Within r2SCAN+U shifted to the HSE06 gap, SrMg30CrO32 [P4/mmm] is found to have a refractive index at 589 nm (across c) of 1.72 and a refractive index at 589 nm (along c) of 1.73.